Calculations on TiGeO$_4$ (space group #119) (-1.2% (110) biaxial strain) with HISS (remark: without LO-TO splitting) yield a top optical phonon of 803 cm-1. Calculations on LaCu2SnGe (space group I4mm) with PET-OMat-S (machine-learned potential) (remark: without LO-TO splitting) yield a top optical phonon of 204 cm-1. With DFT (PBEsol), we obtain for BeZn2Te3 (space group Cmc21) (remark: without LO-TO splitting) a top optical phonon of 459 cm-1. With PET-MAD-S 1.6+D3(BJ) (machine-learned potential), we obtain for HfPtSi (space group #216) (remark: without LO-TO splitting) a top optical phonon of 285 cm-1. With DFT (PBEsol), we obtain for Hg$_4$SSe$_3$ (space group #160) (remark: without LO-TO splitting) a top optical phonon of 246 cm-1. With hybrid DFT (HSE06), we obtain for SrAg$_2$Al$_3$ (space group #191) (remark: without LO-TO splitting) a top optical phonon of 341 cm-1. With DFT (PBEsol), we obtain for ReTiB$_2$ (space group #38) (remark: without LO-TO splitting) a top optical phonon of 700 cm-1. Calculations on RuGa$_2$ (space group #70) (-2% (100) biaxial strain) with DFT (r2SCAN) (remark: without LO-TO splitting) yield a top optical phonon of 313 cm-1. Calculations on Fr2MoCuI6 (space group Fm-3m) with PBE0 (remark: not the ground state; without LO-TO splitting) yield a top optical phonon of 170 cm-1. With DFT (r2SCAN), we obtain for NaBa$_4$AuC$_2$O$_{10}$ (space group #121) (at 12 GPa) (remark: without LO-TO splitting) a top optical phonon of 1510 cm-1. With r2SCAN+D3(BJ), we obtain for Ga$_7$AlTe$_8$ (space group #156) (remark: without LO-TO splitting) a top optical phonon of 394 cm-1. With DFT (PBEsol), we obtain for Ca2MgNi2 (space group Immm) (remark: without LO-TO splitting) a top optical phonon of 260 cm-1.